Calculated properties

Q: What does vdW-DF2 give for Ag$_2$MgSiS$_4$ in #121 (using the MgAg$_2$GeS$_4$ cell parameters)?
A: The calculated lowest direct bandgap is 1.183 eV.

Q: What does DFT-PBEsol give for SiC in #136?
A: The calculated lowest direct bandgap is 2.733 eV.
When SiC (3C, F-43m) is measured, the smallest direct gap is 6.0 eV (298 K).

Task: estimate the HLE17 result for Mg$_3$S$_2$Se in #71.
Answer: calculated lowest direct bandgap 3.007 eV

Task: estimate the DFT-HSE06 result for NbN in #109 (+1.2% biaxial strain parallel to (001)).
Answer: calculated lowest direct bandgap 1.110 eV

Q: What does mTASK give for TiMgTeO$_6$ in #149?
A: The calculated lowest direct bandgap is 3.822 eV.

Task: estimate the DFT (LDA) result for ZnMg$_6$O$_7$ in #139.
Answer: calculated lowest direct bandgap 3.806 eV

Q: What does B1WC give for Zn$_3$Hg$_3$Mg$_2$Te$_8$ in #156?
A: The calculated lowest direct bandgap is 0.966 eV.

Task: estimate the TASK result for Al$_3$In$_2$PAs$_4$ in #119 (shear strain of +3.6% between the [001] and [100] directions).
Answer: calculated lowest direct bandgap 2.042 eV

Q: What does DD-RSH-CAM give for Nb$_2$Ca$_4$Se$_9$ in #176?
A: The calculated lowest direct bandgap is 2.156 eV.

Task: estimate the DFT-HSE06 result for AlInSb$_2$ in #156 (-0.75% biaxial strain parallel to (0001)).
Answer: calculated lowest direct bandgap 1.085 eV

Task: estimate the DFT-PBEsol result for GaInNa$_2$Te$_4$ in #82.
Answer: calculated lowest direct bandgap 1.371 eV

Task: estimate the rVV10 result for MgBiSbF12 in P1.
Answer: calculated lowest direct bandgap 2.399 eV

Task: estimate the DFT-PBEsol result for AgCaP in #194 (remark: doubtful: the gap is so narrow that the bands may be crossed or inverted).
Answer: calculated lowest direct bandgap 0.187 eV

Q: What does DFT-HSE06 give for half-Heusler IrTiAs (+1% biaxial strain parallel to (001))?
A: The calculated lowest direct bandgap is 1.437 eV.

Q: What does DFT-HSE06 give for Hg$_2$MgTeSSe in #4?
A: The calculated lowest direct bandgap is 1.283 eV.

Task: estimate the evGW0@PBEsol result for Hf2SiGeO8 in C222.
Answer: calculated lowest direct bandgap 5.840 eV

Q: What does PBE0 give for AlNaAsH in #186 (12 GPa)?
A: The calculated lowest direct bandgap is 4.372 eV.

Q: What does rSCAN give for NbLuBa$_2$O$_6$ in #225?
A: The calculated lowest direct bandgap is 3.510 eV.

Q: What does r2SCANh give for Ca$_2$SrAs$_2$ in #164 (+2.4% biaxial strain parallel to (0001))?
A: The calculated lowest direct bandgap is 2.419 eV.

Task: estimate the DFT-HSE06 result for Si$_2$Cl in #166.
Answer: calculated lowest direct bandgap 2.478 eV

Q: What does HISS+SOC give for ZrS$_3$ in #11 (+1.5% [010] uniaxial strain)?
A: The calculated lowest direct bandgap is 2.531 eV.
Experiment gives unstrained ZrS3 (ZrSe3 type, P21/m) a smallest direct gap of 2.57 eV (single crystal, E perpendicular to b, optical absorption).

Q: What does DFT-HSE06 give for Ga$_4$InP$_5$ in #160 (+2% [0001] uniaxial strain)?
A: The calculated lowest direct bandgap is 1.871 eV.

Task: estimate the PBE0 result for SrCaYAgSe4 in P2/m (+0.8% biaxial strain in the (001) plane).
Answer: calculated lowest direct bandgap 2.965 eV

Q: What does DD-r2SCANH give for In3Al4P4As3 in R3m (at 2 GPa)?
A: The calculated lowest direct bandgap is 2.133 eV.

Task: estimate the DFT-HSE06 result for Sn$_3$Cd$_3$S$_4$Se$_2$ in #156 (using the Pb$_3$Sn$_3$S$_4$Se$_2$ cell parameters).
Answer: calculated lowest direct bandgap 0.868 eV

Q: What does HSE06@PBE give for AlGaN$_2$ in #156 (12 GPa)?
A: The calculated lowest direct bandgap is 4.700 eV.

Q: What does DFT-HSE06 give for BiSeO in #139 (-1% [001] uniaxial strain)?
A: The calculated lowest direct bandgap is 1.325 eV.

Q: What does DD-RSH-CAM give for NaPH2 in Imm2?
A: The calculated lowest direct bandgap is 3.683 eV.

Task: estimate the HSEsol result for Cd$_2$Pb$_2$SSe$_3$ in #160 (using the Sn$_2$Cd$_2$SSe$_3$ cell parameters).
Answer: calculated lowest direct bandgap 1.058 eV

Q: What does evGW@r2SCAN give for SnRb$_2$BrI$_3$ in #71?
A: The calculated lowest direct bandgap is 2.102 eV.

Task: estimate the DFT-HSE06 result for MoO$_2$I$_2$ in #15 (remark: doubtful).
Answer: calculated lowest direct bandgap 0.293 eV

Task: estimate the r2SCAN+D3(BJ)-ATM+SOC result for Al$_4$InP$_4$Sb in #160 (+3% [11$\bar{2}$0] uniaxial strain).
Answer: calculated lowest direct bandgap 0.820 eV